Calculated properties

formula	system	functional	remark	result
Si–O bond-breaking reaction of the SiO2 model cluster SiF3-OSiH3 with AcOH in water	3 added explicit waters, c(etchant) = 1 mol/L, along the associative path	ωB97M-V/SMD//B3LYP-D4	this method missed its lab check	activation free energy at 25 °C (largest rise from the reactants or any earlier minimum) 50.1 kJ/mol; base-10 logarithm of the per-bond Eyring rate in s⁻¹ at 25 °C and an etchant concentration of 1 mol L⁻¹ 4.0; log10 of the bimolecular Eyring rate constant per bond (L mol⁻¹ s⁻¹, 25 °C, dilute limit) 4.0
aqueous etch step in which HF breaks the Si-O bond of the Ga-silicate cluster Si(OH)3-OGa(OH)2(H2O)	3 added explicit waters, c(etchant) = 1 mol/L, along the associative path	PBE0-D3(BJ)/SMD//B3LYP-D4	this method missed its lab check; the metal has fewer neighbors than in many solids, so may react far more easily than its film; the metal may hold too few waters; forms with a further bridge, which can be much lower, were left out	activation free energy at 25 °C (largest rise from the reactants or any earlier minimum) 39.8 kJ/mol; base-10 logarithm of the per-bond Eyring rate in s⁻¹ at 25 °C and an etchant concentration of 1 mol L⁻¹ 5.8
the aqueous cleavage of the Si-N bond of SiF3-N(SiH3)2 (a cluster model of silicon nitride) by OH⁻	no further explicit waters, etchant at 1 mol/L, associative path	PBE0-D3(BJ)/SMD//B3LYP-D4	this method missed its lab check; with so few waters the barrier may be far off; ωB97M-V's Si-N barriers are far below those from measured etch rates	activation free energy at 25 °C (largest rise from the reactants or any earlier minimum) 91.6 kJ/mol; base-10 logarithm of the per-bond Eyring rate in s⁻¹ at 25 °C and an etchant concentration of 1 mol L⁻¹ -3.2
breaking of the In-As bond in a cluster model of InAs, In(OH)2(H2O)-AsH2, on reaction with HF in the aqueous phase	no further explicit waters, etchant at 1 mol/L, an alternative to the lowest path found, a path on which the metal first binds the new group	LC-ωPBE-D3(BJ)/SMD//B3LYP-D4	this method missed its lab check; the metal has fewer neighbors than in many solids, so may react far more easily than its film; the metal may hold too few waters; ωB97M-V's barriers on metals are below measured ones	activation free energy at 25 °C (largest rise from the reactants or any earlier minimum) 100.5 kJ/mol
splitting of Ge(SiH3)2(OH)-SiH3 (model cluster for SiGe) at its Ge–Si bond by the HF2⁻ anion together with the NH4⁺ cation in aqueous medium	direct reaction with 1 molar preassociated etchant, no adduct formed, 3 added explicit waters, not the lowest path identified	PBE0-D3(BJ)/SMD//B3LYP-D4	this method missed its lab check; ωB97M-V's barriers for Ge and SiGe are far above those from measured etch rates	activation free energy at 25 °C (largest rise from the reactants or any earlier minimum) 154.1 kJ/mol
breaking of the Mo-O bond in a cluster model of MoO3, MoO2(OH)-OMoO2OH, on reaction with HF in the aqueous phase	microsolvated by 4 extra waters, 1 mol/L etchant, metal binds the entering ligand first	ωB97M-V/C-PCM//B3LYP-D4	this method missed its lab check; the metal has fewer neighbors than in many solids, so may react far more easily than its film; the metal may hold too few waters; ωB97M-V's barriers on metals are below measured ones; forms with a further bridge, which can be much lower, were left out	activation free energy at 25 °C (largest rise from the reactants or any earlier minimum) 53.7 kJ/mol; base-10 logarithm of the per-bond Eyring rate in s⁻¹ at 25 °C and an etchant concentration of 1 mol L⁻¹ 3.4
aqueous cleavage of the Si-O bond of SiF-O at a bridgehead of the cage Si(OSiH2O)3SiH (a cluster model of SiO2) by HF	3 added explicit waters, c(etchant) = 1 mol/L, along the associative path	LC-ωPBE-D3(BJ)/SMD//B3LYP-D4	this method missed its lab check	activation free energy at 25 °C (largest rise from the reactants or any earlier minimum) 57.5 kJ/mol; base-10 logarithm of the per-bond Eyring rate in s⁻¹ at 25 °C and an etchant concentration of 1 mol L⁻¹ 2.7
Si–O bond-breaking reaction of the SiO2 model cluster SiF3-OSi(OH)3 with AcOH in water	3 added explicit waters, c(etchant) = 1 mol/L, along the associative path	r²SCAN-D4/SMD//B3LYP-D4	this method missed its lab check	activation free energy at 25 °C (largest rise from the reactants or any earlier minimum) 41.7 kJ/mol; base-10 logarithm of the per-bond Eyring rate in s⁻¹ at 25 °C and an etchant concentration of 1 mol L⁻¹ 5.5
HF cleavage of the Si-O bond in Si(CH2OH)(OH)2-OSiH3, a cluster model of a low-k film or silane monolayer, in aqueous solution	3 added explicit waters, c(etchant) = 1 mol/L, along the associative path	r²SCAN-D4/SMD//B3LYP-D4	this method missed its lab check	activation free energy at 25 °C (largest rise from the reactants or any earlier minimum) 39.0 kJ/mol; base-10 logarithm of the per-bond Eyring rate in s⁻¹ at 25 °C and an etchant concentration of 1 mol L⁻¹ 6.0
the aqueous cleavage of the Si-N bond of Si(CH3)2(NH2)-NHSiH3 (a cluster model of SiCN) by H3PO4 with H3O⁺	3 further explicit waters, etchant at 1 mol/L, its parts already together, an alternative to the lowest path found, associative path	ωB97M-V/C-PCM//B3LYP-D4	this method missed its lab check; rough, as a constrained structure stands in for a saddle; ωB97M-V's Si-N barriers are far below those from measured etch rates	activation free energy at 25 °C (largest rise from the reactants or any earlier minimum) 47.4 kJ/mol
breaking of the Si-O bond in a cluster model of SiO2, Si(OH)2F-OSiH3, on reaction with HF in the aqueous phase	4 added explicit waters, c(etchant) = 1 mol/L, along the associative path	DLPNO-CCSD(T)/CBS//B3LYP-D4 plus ωB97M-V/SMD solvation	this method missed its lab check	activation free energy at 25 °C (largest rise from the reactants or any earlier minimum) 48.7 kJ/mol; base-10 logarithm of the per-bond Eyring rate in s⁻¹ at 25 °C and an etchant concentration of 1 mol L⁻¹ 4.3
the aqueous cleavage of the Si-O bond of Si(OH)3-OH by F⁻ with NH4⁺	3 further explicit waters, etchant at 1 mol/L, its parts already together, an alternative to the lowest path found, associative path	DLPNO-CCSD(T)/CBS//B3LYP-D4 plus ωB97M-V/SMD solvation	this method missed its lab check; a structure keeps a stray imaginary mode	activation free energy at 25 °C (largest rise from the reactants or any earlier minimum) 57.9 kJ/mol